First-principles data

Formula; Symmetry; Method; Mean distance from Sr to its 7 nearest neighbours [Å]
ordered Ba0.5Sr1.5Au3; Amm2; r²SCAN; 3.349